First-principles data

(2×1) Si(100) with one fluorine atom chemisorbed on each atom of the surface dimers, etch step F2(g) → F (on a further Si) + F (on the site's own Si), with the surface's Si-Si (the named bond) parted (the first reaction of F2 near the Si-Si back bond of (*O)(*Si)(*SiF)SiF; O inserted in one of its back bonds), cell area 1.18 nm²
functional: r2SCAN+rVV10
remark: this method missed its lab check on barriers; another bond may react more easily; no saddle was found; the barrier from the intact adsorbed state is unknown
activation barrier (from the start of the path): 0.00 eV

ordered Hf$_{0.5}$Zr$_{0.5}$O$_2$ in Pc, monoclinic, defect pair of W on the Hf site and the O self-interstitial (W$_{Hf}$–O$_{i}$), polar orthorhombic phase, Hf and Zr in alternate (001) planes, charge -2, spin 1, about C1 symmetry, nucleus: Zr with 8 O at 2.06 to 2.87 Å, 3.51 Å from the atom with the most spin
functional: r2SCAN on HSE06 geometries
net spin on the atom (in its Voronoi cell): 0.006 electrons